Computed values

dried amorphous SiO<sub>2</sub> surface with strained, exposed Si and a free OH density of 1.4 nm⁻², surface O atom (bonded to Si, and to Zr of the adsorbate; 0.4 Å below the adsorbate-free surface's top heavy atom) beside reacted Zr(NEtMe)4 (split into C9H24N3Zr (on O and Si) and C3H8N (on Si)), adsorbate coverage of 0.69 per nm²
functional: PBEsol ΔSCF on r²SCAN+rVV10 geometries
remark: its lab check passed, but had no case like this; one small patch, and a learned potential made the glass; the surface is metastable, as it has a lower form; other products may be lower
O 1s binding energy (referenced to the vacuum level of the adsorbate-free surface, calibrated to one measured line): 535.43 eV
O 1s relative binding energy (substrate line set to zero): -2.74 eV

Mo(110)-(2×1)-O (θ = 1/2, 3-fold hollow sites), surface O atom (bonded to 3 Mo, and to Si of the adsorbate; 0.1 Å above the adsorbate-free surface's top heavy atom) beside intact adsorbed SiMe2(NMe2)2, adsorbate coverage of 0.89 per nm²
functional: r²SCAN ΔSCF on r²SCAN+rVV10 geometries
remark: its lab check passed, but had no case like this
O 1s core-level binding energy relative to E<sub>F</sub> (calibrated against one experimental peak): 530.87 eV

amorphous Al<sub>2</sub>O<sub>3</sub> surface at a coverage of 7.2 OH per nm², surface O atom (bonded to 2 Al; 4.8 Å below the adsorbate-free surface's top heavy atom) beside reacted Mo(NMe2)4 (turned into C8H25MoN4 (with H from the slab, on O)), adsorbate coverage of 0.90 per nm²
functional: PBEsol ΔSCF on r²SCAN+rVV10 geometries
remark: its lab check passed, but had no case like this; one small patch, and a learned potential made the glass; the surface is metastable, as it has a lower form; other products may be lower
O 1s binding energy (referenced to the vacuum level of the adsorbate-free surface, calibrated to one measured line): 534.79 eV
O 1s relative binding energy (substrate line set to zero): -1.25 eV

HfO<sub>2</sub>(-111) (monoclinic, hydroxylated, 2.3 terminal OH nm⁻² + 2.3 bridging OH nm⁻²), O atom (in C2H6HfO2; bonded to C and Hf, and to Hf of the surface) of the adsorbed product of the step O-H* + O-Hf(OMe)3* → (O)2Hf(OMe)2* + MeOH (earlier: Hf(OMe)4 monomer binds at O-H and loses OMe as MeOH), adsorbate coverage of 0.76 per nm²
functional: PBEsol ΔSCF on r²SCAN+rVV10 geometries
remark: its lab check passed, but had no case like this; the product may have lower forms
O 1s binding energy (referenced to the vacuum level of the adsorbate-free surface, calibrated to one measured line): 536.53 eV
O 1s relative binding energy (substrate line set to zero): 1.18 eV

clean Ir(111) surface, O atom (bonded to Mo, and to Ir of the surface) of intact adsorbed MoOCl4, adsorbate coverage of 0.98 per nm²
functional: RPBE ΔSCF on r²SCAN+rVV10 geometries
remark: its lab check passed, but had no case like this; partly dissociated, with a bond stretched by over 18%; at best metastable, as a reacted form is lower
O 1s core-level binding energy relative to E<sub>F</sub> (calibrated against one experimental peak): 530.18 eV

hydroxylated MgO(111) surface with 13.1 bridging OH groups per nm², O atom (in C2F3O2; bonded to C, and to 3 Mg of the surface) of the adsorbed product of the step OH* + CF3COOH → O2CCF3* + H2O, adsorbate coverage of 1.09 per nm²
functional: r²SCAN ΔSCF on r²SCAN+rVV10 geometries
remark: its lab check passed, but had no case like this; the product may have lower forms
O 1s binding energy (referenced to the vacuum level of the adsorbate-free surface, calibrated to one measured line): 535.71 eV
O 1s relative binding energy (substrate line set to zero): 3.48 eV
O 1s XPS shift due to initial-state effects, measured from the substrate's own peak: 3.03 eV
screening component of the substrate-referenced oxygen 1s binding-energy shift: 0.45 eV

hydroxylated m-ZrO<sub>2</sub>(-111) slab with 4.5 bridge-bonded OH per nm² of surface, surface O atom (bonded to H and 3 Zr; 1.0 Å below the adsorbate-free surface's top heavy atom) beside reacted NF3 (split into NO (with O from the slab, with no bond to the surface) and 3 × F (on Zr)), adsorbate coverage of 0.75 per nm²
functional: HSE06 ΔSCF on r²SCAN+rVV10 geometries
remark: its lab check passed, but had no case like this; other products may be lower
O 1s binding energy (referenced to the vacuum level of the adsorbate-free surface, calibrated to one measured line): 536.38 eV
O 1s relative binding energy (substrate line set to zero): 1.75 eV

Ru(0001), with a quarter layer of O in hcp hollows (2×2), surface O atom (bonded to 3 Ru, and to Zr of the adsorbate; 0.1 Å above the adsorbate-free surface's top heavy atom) beside intact adsorbed ZrCp(NMe2)3, coverage 0.99 per nm²
functional: RPBE ΔSCF on r²SCAN+rVV10 geometries
remark: its lab check passed, but had no case like this
O 1s core-level binding energy relative to E<sub>F</sub> (calibrated against one experimental peak): 530.64 eV

Si<sub>0.5</sub>Ge<sub>0.5</sub>(100) with all dimers as OH–Si–Ge–H, alternating in orientation along the row, O atom (in C2H4O2; bonded to H and C; accepting an H bond from O) of reacted acetic acid (inserted into a surface Ge-Si bond), adsorbate coverage of 0.82 per nm²
functional: HSE06 ΔSCF on r²SCAN+rVV10 geometries
remark: one random arrangement of the alloy; other products may be lower
O 1s binding energy (referenced to the vacuum level of the adsorbate-free surface, calibrated to one measured line): 537.57 eV

amorphous Y<sub>2</sub>O<sub>3</sub> film on amorphous SiO<sub>2</sub>, mean line of the regular O atoms inside the amorphous Y2O3 in a stack
functional: PBEsol ΔSCF on HSE06 geometries
remark: one small model of the interface
XPS binding energy of O 1s from the valence-band edge of amorphous Y<sub>2</sub>O<sub>3</sub>, with single-line calibration to experiment: 528.05 eV

amorphous Ta<sub>2</sub>O<sub>5</sub> surface at a coverage of 4.7 OH per nm², surface O atom (bonded to H and 2 Ta; 1.8 Å below the surface's top heavy atom; one of 2 alike)
functional: HSE06 ΔSCF on r²SCAN+rVV10 geometries
remark: its lab check passed, but had no case like this; one small patch, and a learned potential made the glass; the surface is metastable, as it has a lower form
E<sub>B</sub>(O 1s) (E<sub>vac</sub> = 0, calibrated to one experimental line): 537.01 eV
O 1s relative binding energy (substrate line set to zero): 1.70 eV

rutile GeO<sub>2</sub> (110) surface after fluorination (5.6 × 10¹⁴ terminal and 5.6 × 10¹⁴ bridging F atoms/cm²), surface O atom (bonded to 3 Ge; 1.8 Å below the surface's top heavy atom; one of 12 alike)
functional: PBEsol ΔSCF on r²SCAN+rVV10 geometries
remark: its lab check passed, but had no case like this
E<sub>B</sub>(O 1s) (E<sub>vac</sub> = 0, calibrated to one experimental line): 539.22 eV
O 1s relative binding energy (substrate line set to zero): 0.03 eV